Calculated properties

At the PBEsol ΔSCF on r2SCAN+rVV10 geometries level, a Cl atom (in Cl3Ge; bonded to Ge, and to Zr of the surface; one of 2 alike) of reacted GeCl4 (split into Cl3Ge (on O and Zr) and Cl (on Zr)) on bare monoclinic-phase ZrO2 (-111) substrate (surface concentration Γ = 0.75 nm⁻²) (remark: its lab check passed, but had no case like this; other products may be lower) shows a BE(Cl 2p3/2) relative to E_vac of the surface prior to adsorption (single-line experimental calibration) of 205.33 eV.
According to binary-encounter-Bethe (BEB) theory on G0W0 levels//ωB97X-D3(BJ), gaseous PbF2 (name: lead difluoride) (remark: not checked against measurements; too low, as an outer core shell is left out) has an electron-impact total ionization cross section (TICS) at 100 eV of 6.18 Å², an electron-impact total ionization cross section (TICS) at 200 eV of 5.31 Å², an electron-impact total ionization cross section (TICS) at 500 eV of 3.34 Å² and an electron-impact total ionization cross section (TICS) at 1000 eV of 2.08 Å².
According to r2SCAN+rVV10, a metal-ferroelectric-metal stack of (111)-oriented Pca2_1 HfO2 and Cr(111) electrodes at zero bias (monodomain film of 6 cation layers, body-centered cubic chromium strained to match it, abrupt interfaces, cubic fluorite as the nonpolar reference) (remark: the same calculation in HSE06 missed its lab check; the electrode is strained by up to 5.6%; sensitive to spin) has an n-type Schottky barrier with polarisation pointing away from the interface of 1.38 eV, an electron injection barrier at the electrode to which the polarization points of 1.84 eV, a φBp at the interface where P points from the electrode into the film of 3.62 eV and a hole Schottky barrier height with polarization pointing toward the interface of 3.16 eV.
According to r2SCAN, the niobium-phosphorus pair (Nb_W–P_Se) in 2H-tungsten(IV) selenide (P63/mmc, #194) (2H polytype, at the measured lattice, charge 0, Cs symmetry, atom: the defect's P, with 2 W and 1 Nb as neighbours) has an Einstein frequency along the stiffest axis (all other atoms fixed) of 356 cm⁻¹, a second-highest vibrational wavenumber from the single-atom partial Hessian (all other atoms frozen) of 344 cm⁻¹ and a lowest vibrational wavenumber from the single-atom partial Hessian (all other atoms frozen) of 325 cm⁻¹.
According to DD-r2SCAN + one-dimensional multiphonon theory with HSE06 coupling, the calcium-vacancy pair (Ca_Ga–Va_Ga) in beta-gallium sesquioxide (C2/m, #12) (Ga sites with 4 O ligands, mean bond length 1.84 Å, and 6 O ligands, mean bond length 2.00 Å, net spin moment 1 μB when the charge is -1 and 0 μB when it is -2) (remark: one charge is never the lowest (negative U); the carrier changes its orbital on the way; the host also self-traps holes; from an extrapolated curve; such values missed their lab check badly, and real capture can be far faster) has a direct MPE hole capture cross section at room temperature (initial charge -2) of 3.4e-15 cm².
According to HISS, near-interface Al_Zr in an a-ZrO2/a-Al2O3 stack (1.3 Å from interface 1 in a-ZrO2, coordinated by 7 O) (remark: one site in one model; a metastable level in HSE06; involves a charge at which the stack's own anions bond to each other; not converged with the cell's size; the same calculation in HSE06 missed its lab check) has a (+1/0) charge transition level above the VBM of amorphous ZrO2 of 3.10 eV.
According to DD-PBE0 on HSE06 geometries, the fluorine-fluorine pair (F_O–F_O) in sinoite (disilicon dinitride oxide) (charge -1, spin 1/2, about Cs symmetry, nucleus: N with 3 Si at 1.71 to 1.80 Å, 1.8 Å from the atom with the most spin, mean of 2 alike) (remark: this charge is never the stable one) has an isotropic part of the nitrogen-14 hyperfine tensor of 19.7 MHz, a dipolar hyperfine coupling T of ¹⁴N (A∥ = A_iso + 2T) of 2.15 MHz, a quadrupolar coupling constant CQ for nitrogen-14 of -2.27 MHz and a spin-up minus spin-down electron count in the atom's Voronoi cell of 0.052 electrons.
According to r2SCAN + transition-state theory with a kT/h prefactor, V_O near the a-La2O3/a-HfO2 interface (0.5 Å into the amorphous HfO2 from interface 1, total charge +1, reaction: H in the O vacancy → the vacancy + H on a nearby anion) (remark: one path at one site in one model; not checked against measurements) has a log10 of the forward rate constant (s⁻¹) from the ZPE-corrected barrier at 125 °C of -22.8 and a log10 of the forward rate constant (s⁻¹) from the ZPE-corrected barrier at 400 °C of -8.0.
According to HSE06, Ga on Sn's site next to Sb on Sn's site in rutile SnO2 (P42/mnm) (charge +1, spin 1/2, about Cs symmetry, nucleus: Sn with 6 O at 2.03 to 2.21 Å, 2.21 Å from the atom with the most spin) (remark: the isotropic part lacks core polarization) has a smallest-magnitude ¹¹⁹Sn A-tensor principal component of 87.9 MHz, an intermediate-magnitude principal component of the tin-119 hyperfine interaction of 93.1 MHz and an A(¹¹⁹Sn) principal value (largest in magnitude) of 108 MHz.
At the PBEsol on HSE06 geometries level, the magnesium-vacancy pair (Mg_Ga–Va_P) in zinc-blende gallium monophosphide (F-43m, #216) (charge +1, spin 1/2, about C3v symmetry, nucleus: P with 4 Ga at 2.32 to 2.39 Å, 2.32 Å from the atom with the most spin, mean of 3 alike) (remark: this charge is never the stable one) shows a spin-up minus spin-down electron count in the atom's Voronoi cell of 0.018 electrons.
At the binary-encounter-Bethe (BEB) theory on Hartree-Fock orbitals with an ωB97M-V threshold level, gaseous WOCl4(py) (name: tetrachlorooxo(pyridine)tungsten) (remark: not checked against measurements) shows a rate coefficient for ionization by electron impact (Maxwell–Boltzmann distribution, k_BT_e = 2 eV) of 3.9e-16 m³/s, a rate coefficient for ionization by electron impact (Maxwell–Boltzmann distribution, k_BT_e = 3 eV) of 3.9e-15 m³/s, a rate coefficient for ionization by electron impact (Maxwell–Boltzmann distribution, k_BT_e = 5 eV) of 3e-14 m³/s and a rate coefficient for ionization by electron impact (Maxwell–Boltzmann distribution, k_BT_e = 10 eV) of 1.7e-13 m³/s.
According to r2SCAN, β-Ga2O3 (C2/m) with As on 1.67% of the Ga sites (6.3×10²⁰ cm⁻³) (periodic array of neutral dopants, site beside 6 O, at the undoped r2SCAN lattice, site symmetry m, no spin-orbit coupling) (remark: not checked against measurements; another form is close in energy, and other methods may prefer it) has a doping-induced shift of the lowest level of the split conduction band edge of -1.491 eV, an unfolding weight of the lowest-energy CBM sublevel of 14 %, an E(2nd-lowest split CBM level, doped) − E_CBM(undoped) of 0.172 eV and a spectral weight (split conduction band edge, 2nd-lowest level) of 86 %.
At the ωB97M-V//r2SCAN+rVV10 level, iPrOH adsorbed on Si(111), with one CH3 on each top Si atom (coverage 0.87 per nm², intact) (remark: not checked against measurements) shows a ΔE_ads (negative means binding) of -0.30 eV.
According to r2SCAN+rVV10//rev-vdW-DF2, the reaction MoCl4* + Si* → MoCl3* + SiCl* on Si-terminated tetragonal MoSi2(112) precovered with 16.9 Si per nm² (1.24 nm² cell) (remark: the same calculation in rev-vdW-DF2 missed its lab check on clean surfaces' barriers; the surface itself rearranges; the layer rearranges into a lower form than its reference; the layer has a lower arrangement that the search missed) has a transition-state energy relative to the separately adsorbed reactants of 0.39 eV.
According to r2SCAN, C on Si's site next to Sc on Si's site in 4H-SiC (P63mc) (4H polytype, charge -1, C1 symmetry, local vibrational mode: the 5th highest of 5, mostly of atoms other than the defect's C, in a phonon gap) (remark: its lab check passed, but had no case like this) has a change in harmonic wavenumber when the defect's carbon-12 atom is replaced by carbon-13 of -1.4 cm⁻¹.
At the r2SCAN+rVV10 level, the reaction Hf-O + HBr → Hf-Br + H-O of one molecule with one Hf-O bond in amorphous-phase HfAl2O5 (for a single typical 2.11 Å bond, target Hf 7-fold coordinated by O, leaving O attached to 2 Al and 1 Hf at 100° and 101° to the bond) (remark: a learned potential made the glass; the molecule falls apart with no barrier; the attacked bond doesn't fully break) shows a calculated Eg(Γ) of the product cell of 4.42 eV.
At the r2SCAN level, an O atom (bonded to 2 Ga and 1 Zn; 2.92 Å from the defect) at an O vacancy holding one H (charge +1; as H on metal; the missing O was bonded to 2 Ga and 1 Zn; nearest metals Ga at 1.8 Å, Zn at 2.0 Å, Ga at 3.1 Å, Ga at 3.5 Å and Zn at 3.6 Å) in amorphous gallium zinc oxide with an atomic Ga:Zn ratio of 1:1 (remark: not checked against measurements; a learned potential made the glass; without the cell's charged background, about 0.2 eV higher per unit of positive charge; with the core hole its sign may differ) shows an initial-state chemical shift of the O 1s binding energy from its mean in the defect-free film of 0.03 eV and an initial-state O 1s core-level shift (CLS) from the same atom's binding energy in the pristine structure of 0.08 eV.
At the HSE06 ΔSCF on r2SCAN+rVV10 geometries level, an O atom (in C6H14O3V; bonded to V) of the adsorbed product of the step N-H* + VO(OiPr)3 → N-VO(OiPr)2* + iPrOH on β-Si3N4(0001) slab terminated by 6.0 NH2 and 6.0 NH per square nanometer of surface (surface concentration Γ = 0.67 nm⁻²) (remark: not checked against measurements; the product may have lower forms; less sure, as electrons probably drifted into a level that the hole pulls down) shows a core-level O 1s binding-energy shift (relative to O bonded to V in gaseous VO(OiPr)3) of -1.58 eV.
At the r2SCAN+rVV10//rev-vdW-DF2 level, the reaction cyclo[C(CHC)CCCHCH]* → cyclo[CCCCHCH]* + CHC* on Ru(10-15) precovered with 8.9 O per nm² (1.35 nm² cell) (remark: not checked against measurements; the layer rearranges into a higher form than its reference, and a lower one may exist; the search may have missed a lower arrangement of the layer) shows a reaction energy with each species adsorbed separately of 1.01 eV.
According to RPBE on r2SCAN geometries, hafnium diffusing by the vacancy mechanism in tungsten monocarbide (WC) (P-6m2, #187) (occupying the W lattice site, associated with a missing W atom) (remark: not checked against measurements; may not be converged with the cell's size) has a solute–vacancy binding enthalpy at 0 K (positive when the pair is bound) of 0.58 eV.
According to r2SCAN, indium diffusing by the vacancy mechanism in zirconium boride (ZrB2) (P6/mmm, #191) (occupying the Zr lattice site, associated with a missing Zr atom) has a Bader atomic charge of indium in the transition-state configuration of 0.72 e, a μ(In) at the transition state of 0 μB, a transition-state relaxation volume of 4.4 Å³, a minimum In-B distance at the transition state of 2.42 Å and a minimum In-Zr distance at the transition state of 2.71 Å.
At the r2SCAN+rVV10 level, a surface Ta atom (bonded to H and 3 N, and to O of the adsorbate; level with the adsorbate-free surface's top heavy atom; one of 2 alike) beside reacted MeOH (split into CH3O (on Ta) and H (on Ta)) on bare θ-TaN(0001), ending in Ta (surface concentration Γ = 1.12 nm⁻²) (remark: the surface is metastable, as it has a lower form; other products may be lower) shows a tantalum–hydrogen bond length of 2.07 Å, a smallest bond length d(Ta–N) of 2.23 Å, a longest Ta–N bond length of 2.25 Å and a Ta–O bond length to the adsorbate of 2.26 Å.
At the DD-PBE0 on HSE06 geometries level, Be on C's site next to Be on C's site in C (Fd-3m) (charge +1, spin 1/2, about Cs symmetry, nucleus: C with 4 C at 1.51 to 1.56 Å, 1.51 Å from the atom with the most spin) shows a carbon-13 contact hyperfine coupling of -10.4 MHz, a ¹³C anisotropic hyperfine parameter b (A∥ = a + 2b) of 1.39 MHz and a spin-up minus spin-down electron count in the atom's Voronoi cell of 0.001 electrons.
At the r2SCAN level, cobalt diffusion along the CSL heterointerface of Cu(111) and Al-terminated α-phase Al2O3(0001) (surface cell ratio 13:4, misorientation 13.9°, ε1 = -4.2% and ε2 = -4.2% in Al2O3) (remark: this method missed its lab check; an idealized interface; the cell's two interfaces act on each other across the thin layer) shows an energy barrier for migration along [-101] of the pair formed by Co on a Cu site and a Cu vacancy of 1.68 eV, an energy barrier for migration along [1-21] of the pair formed by Co on a Cu site and a Cu vacancy of 1.68 eV, an Em^[-101] (Co interstitial/interstitialcy) of 1.20 eV and an Em^[1-21] (Co interstitial/interstitialcy) of 1.20 eV.